First-principles data

Formula & Space group & Functional & Theoretical onset above band gap [eV] & Onset of direct absorption at 10 per μm [eV] & Direct absorption at 589 nm [per μm] & Efficiency of an ideal solar cell 0.5 μm thick by direct absorption [%] \\
\hline
Rb2NiBr5 & I4mm & r2SCAN+U+rVV10 shifted to the HSE06 gap & 0.03 & 0.90 & 3.8 & 23.5 \\
Ba2PtPuO6 & C2/m & r2SCAN shifted to the HSE06 gap & 0.11 & 1.30 & 17 & 29.1 \\
RbNa2Np3S8 & Cm & r2SCAN+rVV10 shifted to the HSE06 gap & 0.04 & 1.62 & 11 & 32.1 \\
Rb2LiGaSb2 & Ibam & r2SCAN+rVV10 shifted to the HSE06 gap & 0.45 & 2.28 & 7.1 & 20.3 \\